[r2SCAN+rVV10] C5H11NO2S (P21): E above hull = 98 meV atom⁻¹, E_coh = 4.27 eV/atom, ρ_calc = 1.43 g/cm^3